Calculated properties

Q: What does DFT-PBEsol give for a neutral iridium monovacancy (site 3 of 3) in orthorhombic Ti$_{6}$WIr$_{5}$ (No. 65) (36-atom cell)?
A: The D(E) averaged from about 0.4 eV below to about 0.4 eV above E$_{F}$ is 0.758 states/eV per atom.

Task: estimate the HSE12s result for rhombohedral Ta$_{3}$TiV$_{6}$W$_{2}$ (No. 160).
Answer: D(E) averaged from about 0.4 eV below to about 0.4 eV above E$_{F}$ 0.873 states/eV per atom and energy relative to the composition-weighted average of Ta$_{2}$V$_{3}$W and Ti$_{2}$V$_{3}$W in their R-3m forms 1.442 meV/atom